formula	space group	case	functional	remark	result
interstitial F at the coincidence interface of Si-terminated CoSi2(111) with N-terminated wurtzite AlN(000-1)	-	area per solute 1.10 nm², supercell with 9:13 surface cells, rotation angle 13.9°, in-plane strains in AlN of 0.7% and 0.7%	r2SCAN	not checked against measurements; an idealized interface, with no sites tried inside the AlN	segregation energy from its most stable form, which pushes one Co off its site into an interstice, in bulk CoSi2 (negative if bound) (most stable site) -1.85 eV
zinc selenide	-	vacant zinc site, μ_tot(q = -1) = 1 μB, μ_tot(q = -2) = 0 μB	HISS	-	ΔQ (-1/-2) 4.36 amu^½ Å; largest atom displacement on changing charge state, -1/-2 0.30 Å
HZO	P1̄	rhenium atom occupying a zirconium lattice site, ordered phase of the alloy	DD-RSH-CAM	-	d_min(Re–O), q = -4 2.00 Å; off-center displacement of Re (charge state -4) 0.55 Å; d_min(Re–O), q = -5 2.06 Å; off-center displacement of Re (charge state -5) 0.62 Å
2H-molybdenum disulphide	-	fluorine–nitrogen complex (F_S–N_S), 2H polytype, at the measured lattice, charge -1, Cs symmetry, local vibrational mode: the 2nd highest of 5	RPBE	-	mode frequency (harmonic) 580 cm-1
4H-silicon carbide	P6₃mc	fluorine–gallium complex (F_C–Ga_Si), 4H, charge state +1, S = 1/2, hexagonal Si and quasi-cubic C sites, approximately C1 symmetry	HSE06	this charge is never the stable one	spin population summed over all C atoms 0.20 electrons; spin population summed over all F atoms 0.12 electrons; spin population summed over all Ga atoms 0.06 electrons; spin population summed over all Si atoms 0.61 electrons
amorphous Al₂O₃ bearing 7.2 OH groups per square nanometer	-	surface O atom (bonded to 3 Al; accepting an H bond from N; 2.5 Å below the adsorbate-free surface's top heavy atom) beside reacted ZrCp(NMe2)3 (turned into C11H24N3Zr (with H from the slab, on O)), surface concentration Γ = 0.45 nm⁻²	r²SCAN on r²SCAN+rVV10 geometries	one small patch, and a learned potential made the glass; the surface is metastable, as it has a lower form; other products may be lower	initial-state Bader charge of O (no core hole) -1.62 e; QTAIM charge of O in the presence of the core hole, including the hole's charge -0.92 e
interstitial N at a high-Σ asymmetric grain boundary in bcc Mo (Σ75, (3 4̄ 0)/(2 1̄1 10), 52.2°)	-	site ranked 133 of 147 by stability with a machine-learned interatomic potential (1 = most stable), 0.67 solute atoms/nm²	RPBE	not checked against measurements	segregation energy vs. lowest-energy bulk site in Mo (E_seg < 0: bound) -0.06 eV
clean bixbyite Y₂O₃(111) surface	-	C atom (in C2H5O; bonded to 3 H and C) of reacted EtOH (split into C2H5O (on Y) and H (on O)), surface concentration Γ = 0.52 nm⁻²	r²SCAN ΔSCF on r²SCAN+rVV10 geometries	not checked against measurements; other products may be lower	ΔBE C 1s (ref. C bonded to 3 H and C in gas-phase EtOH) -0.54 eV; initial-state part of the C 1s shift (relative to C bonded to 3 H and C in gaseous EtOH) 0.86 eV; final-state (screening) part of the C 1s shift (relative to C bonded to 3 H and C in gaseous EtOH) -1.40 eV
monoclinic zirconium dioxide	P2₁/c	fluorine–niobium complex (F_O–Nb_Zr), charge +1, spin 1/2, on the O site with 3 Zr at a mean 2.09 Å, about C1 symmetry, nucleus: O with 1 Nb at 2.14 Å and 3 Zr at 2.16 to 2.28 Å, 2.14 Å from the atom with the most spin	DD-PBE0 on HSE06 geometries	-	isotropic hyperfine parameter a for ¹⁷O -0.01 MHz; anisotropic ¹⁷O hyperfine coupling constant b (A∥ = a + 2b) -4.39 MHz; ¹⁷O NQCC -0.97 MHz; spin density integrated over the atom's Voronoi cell 0.032 electrons
layered hexagonal ZnS doped with 8.33 cat% Mg, held flat	-	relaxed lattice parameters and positions (zero stress), one Zn₄₄Mg₄S₄₈ SQS, no configurational averaging	HSE06 on r²SCAN+rVV10 geometries	not checked against measurements	valence-band-edge shift from the wurtzite phase, referenced to the anions 0.15 eV; conduction-band offset relative to the wurtzite phase, aligned at the anions -0.74 eV
amorphous InGaZnO4 (cooled at 3 K/ps)	-	O atom (bonded to 1 In, 1 Ga and 1 Zn; 3.75 Å from the defect) at interstitial H (charge +1; as a hydroxyl; nearest metals Zn at 2.3 Å, Zn at 2.4 Å, Zn at 2.5 Å, Ga at 2.6 Å and In at 2.9 Å)	HSE06 on r²SCAN geometries	such values missed their lab check; a learned potential made the glass; includes a lasting rearrangement of the glass	¹⁷O C_Q 5.53 MHz
Hf₂Si₂O₅N₂ (amorphous)	-	reaction Hf-N + H2 → Hf-H + H-N of one molecule with one Hf-N bond, 3-bond average, typical sites	rev-vdW-DF2 on r²SCAN+rVV10 geometries	the same calculation in r2SCAN+rVV10 missed its lab check on reaction energies; a learned potential made the glass; the search is unsure in glasses with a metal; at some sites the attacked bond doesn't fully break; the product is barely a minimum; at some sites the search may have missed a lower form; at some sites it includes a lasting rearrangement of the glass	E(product) − E(empty glass) − E(free molecule) 1.78 eV
elementary step CHCCHCHCHCCH* + O* → CHCCHCHCHCC* + OH* on Rh(100)	-	-	harmonic transition-state theory on rev-vdW-DF2	this method missed its lab check on barriers	log10 of the forward reaction rate per site in s⁻¹ at unit coverages and 200 °C -0.2; log10 of the forward reaction rate per site in s⁻¹ at unit coverages and 300 °C 2.1; log10 of the forward reaction rate per site in s⁻¹ at unit coverages and 400 °C 3.7; log10 k_b (s⁻¹ per site, unit coverages) at 300 °C 4.0
β-gallium(III) oxide	C2/m	calcium atom occupying a gallium lattice site, at the Ga site with 6 O neighbors (average distance 2.00 Å), spin moment 2 μB in the +1 charge state and 1 μB in the 0 charge state, with the 0 charge state in a metastable structure	HSE06	such values missed their lab check	effective harmonic phonon energy of the q = +1 potential energy curve in the +1/0 configuration coordinate diagram 29 meV; Franck–Condon shift d_FC in charge state 0, from the geometry of charge state +1 1.21 eV; dimensionless Huang–Rhys coupling constant S for the defect relaxing in charge state 0 from its charge +1 geometry 29; effective harmonic phonon energy of the q = 0 potential energy curve in the +1/0 configuration coordinate diagram 36 meV
gas-phase oxidative addition Ru(cod)(CO)2 + CH3CH2I → Ru(C2H5)(cod)I(CO)2	-	cod: 1,5-cyclooctadiene	ωB97M-V//ωB97X-D3(BJ)	this method missed its lab check on transition metals' reaction enthalpies	ΔH_r(T = 298 K) -153.1 kJ/mol; ΔG_r at 1 bar and 100 °C -79.3 kJ/mol; ΔG_r at 1 bar and 200 °C -59.3 kJ/mol; ΔG_r at 1 bar and 300 °C -39.5 kJ/mol; ΔG_r at 1 bar and 400 °C -19.8 kJ/mol
polar Pca2_1 HfO₂(001) slab between the Ti faces of two TiN(111) electrodes shorted together	-	8 cation planes thick, rock-salt TiN strained to fit the film, abrupt single-domain model, polarization counted from cubic fluorite, with 1/2 O removed and 1/2 F added for each outermost cation at its top interface, polarized toward the top interface, at the interface that the polarization points toward	r²SCAN+rVV10	not checked against measurements	Δz_max of the film's O beyond its outermost cations 1.37 Å
cubic aluminum arsenide	F4̄3m	arsenic on the aluminum sublattice at the Al-core 90° Shockley partial dislocation, Burgers vector 1/6⟨112⟩, line along ⟨110⟩, glide plane (111), core structure: glide set, with the double-period reconstruction, one defect per 16.1 Å of line	dielectric-dependent r²SCAN hybrid on r²SCAN geometries	the same calculation in r2SCAN missed its lab check in Si; includes the potential of a charged line, which depends on the cell	segregation energy from the bulk (charge state +1) to the dislocation core (charge state +2), Fermi level at mid-gap, sign chosen so that positive means attraction 2.13 eV
amorphous Zr2Al2O7	-	reaction Zr-O + NH3 → Zr-NH2 + H-O of one molecule with one Zr-O bond, lowest found in a search over such bonds	PBE0-D3(BJ) on r²SCAN+rVV10 geometries	the same calculation in r2SCAN+rVV10 missed its lab check on reaction energies; a learned potential made the glass; the search is unsure in glasses with a metal; the attacked bond doesn't fully break	E(product) − E(empty glass) − E(free molecule) 0.47 eV
amorphous In-Zn-O with In:Zn = 1:5	-	Zn atom (bonded to 4 O; 2.46 Å from the defect) at interstitial H (charge +1; as a hydroxyl; nearest metals Zn at 2.4 Å, Zn at 2.4 Å, Zn at 2.5 Å, In at 2.7 Å and Zn at 2.7 Å)	LAK on r²SCAN geometries	such values missed their lab check; a learned potential made the glass	⁶⁷Zn NQCC (C_Q) -13.6 MHz
gallium nitride	-	ruthenium atom occupying a gallium lattice site, charge 0, spin 1/2, about Cs symmetry, nucleus: Ga with 4 N at 1.94 to 1.95 Å, 3.17 Å from the atom with the most spin, mean of 2 alike	r²SCAN on HSE06 geometries	-	⁶⁹Ga quadrupolar coupling constant C_Q -3.64 MHz; spin density integrated over the atom's Voronoi cell 0.000 electrons
β-Si₃N₄(0001) (6.0 NH₂/nm², 6.0 NH/nm²)	-	C atom (in C6H18N3Si; bonded to 3 H and N; one of 6 alike) of the adsorbed product of the step N-H* + SiH(NMe2)3 → N-Si(NMe2)3* + H2, surface concentration Γ = 0.67 nm⁻²	r²SCAN+rVV10	the product may have lower forms	length of the shortest carbon–hydrogen bond 1.09 Å; largest bond length d(C–H) 1.10 Å; C–N bond length 1.45 Å; height above the topmost non-hydrogen atom of the adsorbate-free surface 3.7 Å
hexagonal La₂O₃(0001) hydroxylated to 10.0 OH groups/nm²	-	F atom (in ClF, which has no bond to the surface; bonded to Cl) of reacted ClF3 (split into ClF2 (on La) and F (on La)), surface concentration Γ = 0.83 nm⁻²	PBEsol ΔSCF on r²SCAN+rVV10 geometries	its lab check passed, but had no case like this; one of several forms of this termination; the surface is metastable, as it has a lower form; other products may be lower; a little less sure, as it converged slowly	BE(F 1s) relative to E_vac of the surface prior to adsorption (single-line experimental calibration) 688.75 eV
cubic hafnium carbide	Fm3̄m	diffusion of interstitial tungsten	RPBE on r²SCAN geometries	not checked against measurements	migration barrier in all three dimensions 1.14 eV; highest saddle-point energy along the W diffusion path relative to bulk W 10.79 eV
RhSi	Pnma	Fe migration by the interstitial mechanism, axes b < a < c	RPBE on r²SCAN geometries	not checked against measurements	migration energy along [010] 1.40 eV; migration barrier within the (100) plane 1.75 eV; migration barrier in all three dimensions 1.96 eV; highest saddle-point energy along the Fe diffusion path relative to bulk Fe 3.40 eV
gaseous Mo(CO)5(py)⁺	-	doublet, cation of: pentacarbonyl(pyridine)molybdenum	ωB97X-D3(BJ)	-	largest C–Mo–N bond angle 180 degrees
4H-SiC:Se (P63mc, 1.56% of C sites, [Se] = 7.6×10²⁰ cm⁻³)	-	dopants neutral and periodically repeated, site with 4 Si nearest neighbours (hexagonal), cell held at the undoped r2SCAN lattice, Wyckoff site symmetry m, SOC off	LAK on r²SCAN geometries	not checked against measurements; another form is close in energy, and other methods may prefer it; other states lie between the host-like edges	computed E_g(doped) − E_g(undoped), taken between host-like band edges -0.049 eV
hexagonal niobium diboride	P6/mmm	one O atom captured by the Nb monovacancy	RPBE on rescaled r²SCAN geometries	not checked against measurements; the real crystal is probably full of vacancies, unlike this ideal one	log10 of the vacancy concentration per host atom required to trap 50% of the O at 100 °C -19.1; log10 of the vacancy concentration per host atom required to trap 50% of the O at 400 °C -10.9; log10 of the vacancy concentration per host atom required to trap 50% of the O at 800 °C -7.2
amorphous Ga-Zn-O with Ga:Zn = 1:5	-	O atom (bonded to 1 Ga and 3 Zn; 3.94 Å from the defect) at interstitial H (charge -1; as a hydroxyl; nearest metals Zn at 2.5 Å, Zn at 2.5 Å, Zn at 2.8 Å, Zn at 2.9 Å and Ga at 3.0 Å)	r2SCAN	not checked against measurements; a learned potential made the glass; metals trap two of the electrons, and in HSE06 such forms are almost never as stable as charge +1; includes a lasting rearrangement of the glass; without the cell's charged background, about 0.2 eV higher per unit of positive charge; with the core hole its sign may differ	O 1s BE shift (initial state only) vs. mean O BE of the defect-free film 0.20 eV; O 1s binding energy shift in the initial-state approximation, relative to the same atom without the defect 0.07 eV
hydrogen interstitial (H_i) in a-In-Ga-Zn-O with In:Ga:Zn = 3:2:1	-	structure 3, 174 atoms per cell	r²SCAN + transition-state theory	a learned potential made the glass; the activation energy is too high, to judge by measurements	log₁₀ D_q (cm² s⁻¹), q = +1, at 100 °C -18.2
amorphous phase of In-Ga-Zn-O with 2:1:1 cation stoichiometry	-	O atom (neighbours Ga at 1.88 Å (which has 4 O), Ga at 2.01 Å (4 O), Zn at 2.07 Å (4 O), In at 2.24 Å (5 O); 2.52 Å from the defect) at an O vacancy (charge +2; the missing O was bonded to 2 Ga and 1 Zn; nearest metals Ga at 1.8 Å, Zn at 1.9 Å, Ga at 2.7 Å, Ga at 2.7 Å and Ga at 3.4 Å), 1 eV smearing, energy calibration from the experimental ZnO peak position	r²SCAN with half a core hole	such values missed their lab check; a learned potential made the glass	O K-edge absorption onset at a cross section of 0.25 Mb 532.80 eV; intensity-weighted mean energy of the O K-edge absorption (528–548 eV) 538.55 eV; energy of the 1st of 2 peaks in the oxygen K-edge X-ray absorption spectrum 535.3 eV; position of the 2nd of 2 oxygen K-edge absorption peaks 537.0 eV
thermal TiCl₄/Si₂H₆ ALD of TiSi₂ on C54-TiSi₂(131) with Si/Ti termination (a < b < c setting)	-	doses: 10 Pa for 2 s then 100 Pa for 10 s, with 5 s purges	a mean-field microkinetic model on rev-vdW-DF2 (worse than guessing on published processes)	this model missed its lab check; some by-products' volatility is assumed; whether it grows is reversed if a metal atom can join or leave the film with one halogen; saturation is unsure, as dense layers rebuild the surface; no growth of TiSi2; that may be false, as this functional puts deposition too far uphill	net number of Si atoms deposited per unit area per cycle at 100 °C 0.00 atoms/nm²; net number of Ti atoms deposited per unit area per cycle at 100 °C 0.00 atoms/nm²; net number of Si atoms deposited per unit area per cycle at 200 °C 0.00 atoms/nm²; net number of Ti atoms deposited per unit area per cycle at 200 °C 0.00 atoms/nm²; net number of Si atoms deposited per unit area per cycle at 300 °C 0.00 atoms/nm²; net number of Ti atoms deposited per unit area per cycle at 300 °C 0.00 atoms/nm²
elementary step Al(CH₃)ClF* → AlClF* + CH₃* on the Al-terminated D0₂₃-ZrAl₃(110) slab	-	-	r²SCAN+rVV10//rev-vdW-DF2	this method puts whole depositions too far uphill	ΔE_rxn (species adsorbed separately) 0.47 eV